| Crystal | Functional | Remark | Result |
|---|---|---|---|
| Fm-3m CaS(100) on I4/mmm Sr2TiO4(001) | r2SCAN+rVV10 with HSE06 band edges | - | VBO (CaS relative to Sr2TiO4) 1.62 eV; CBO (CaS relative to Sr2TiO4) 1.48 eV |
| Si3Ge (210) [diamond structure (310)]/Ge (100) junction, lattice match 4 | r2SCAN+rVV10 with HSE06 band edges | - | VBO (Si3Ge relative to Ge) -0.336 eV; CBO (Si3Ge relative to Ge) -0.182 eV |
| RbHoS2 (0001)/InP (111)A junction, lattice match 3 | r2SCAN+rVV10 with HSE06 band edges | 4f levels left out | VBO (RbHoS2 relative to InP) 0.853 eV; CBO (RbHoS2 relative to InP) 2.63 eV |
| R-3m SrCN2(01-12) on I-42d CuGaSe2(110) | r2SCAN+rVV10 with HSE06 band edges | - | VBO (SrCN2 relative to CuGaSe2) -2.08 eV; CBO (SrCN2 relative to CuGaSe2) 0.966 eV |
| Fm-3m NaCl(100) on Pnma SrZrO3(010) | r2SCAN+rVV10 with HSE06 band edges | - | VBO (NaCl relative to SrZrO3) -0.404 eV; CBO (NaCl relative to SrZrO3) 0.978 eV |
| R-3m RbLaO2(10-14) on Fm-3m ZrO2(110), fit 2 | r2SCAN+rVV10 with HSE06 band edges | - | VBO (RbLaO2 relative to ZrO2) -0.427 eV; CBO (RbLaO2 relative to ZrO2) -0.677 eV |
| LaYO3 (100)/cubic CdSe (110) junction, lattice match 2 | r2SCAN+rVV10 with HSE06 band edges | - | VBO (LaYO3 relative to CdSe) -1.39 eV; CBO (LaYO3 relative to CdSe) 3.57 eV |
| AgScO2 (0001)/InGaP2 (112) [zincblende (110)] junction | r2SCAN+rVV10 with HSE06 band edges | - | VBO (AgScO2 relative to InGaP2) -0.539 eV; CBO (AgScO2 relative to InGaP2) 1.20 eV |
| Se (10-10)/BaI2 (101) junction | r2SCAN+rVV10 with HSE06 band edges | - | VBO (Se relative to BaI2) 0.446 eV; CBO (Se relative to BaI2) -1.88 eV |
| BP (100)/Sc2O3 (100) junction | r2SCAN+rVV10 with HSE06 band edges | - | VBO (BP relative to Sc2O3) 3.30 eV; CBO (BP relative to Sc2O3) -0.430 eV |
| hexagonal MoTe2 (0001)/ZnGa2O4 (111) junction | r2SCAN+rVV10 with HSE06 band edges | - | VBO (MoTe2 relative to ZnGa2O4) 0.792 eV; CBO (MoTe2 relative to ZnGa2O4) -2.42 eV |
| Ca2ZnN2 (001)/c-BN (110) junction, lattice match 2 | r2SCAN+rVV10 with HSE06 band edges | - | VBO (Ca2ZnN2 relative to BN) 3.87 eV; CBO (Ca2ZnN2 relative to BN) -0.326 eV |
| NaBr (100)/GaAs (110) junction | r2SCAN+rVV10 with HSE06 band edges | - | VBO (NaBr relative to GaAs) -2.29 eV; CBO (NaBr relative to GaAs) 1.74 eV |
| cubic GaN (110)/Ag2MoO4 (110) junction | r2SCAN+rVV10 with HSE06 band edges | - | VBO (GaN relative to Ag2MoO4) -0.140 eV; CBO (GaN relative to Ag2MoO4) -0.631 eV |
| As2Se3 (010)/BAs (110) junction | r2SCAN+rVV10 with HSE06 band edges | - | VBO (As2Se3 relative to BAs) -0.166 eV; CBO (As2Se3 relative to BAs) 0.0443 eV |
| InGaP2 (100) [zincblende (110)]/OsP2 (101) junction | r2SCAN+rVV10 with HSE06 band edges | - | VBO (InGaP2 relative to OsP2) -0.543 eV; CBO (InGaP2 relative to OsP2) -0.140 eV |